DFT results

formula & space group & theory & volumetric mass density [g/cm^3] & E_hull (compound itself excluded from the hull) [meV per atom] & E_coh [eV per atom] \\
\hline
SrMg5O6 & C2/m & r2SCAN meta-GGA & 3.94 & 160 & 5.10 \\
Cd4BeS5 & I-4, No. 82 & r2SCAN+rVV10 & 4.60 & 21 & 3.30 \\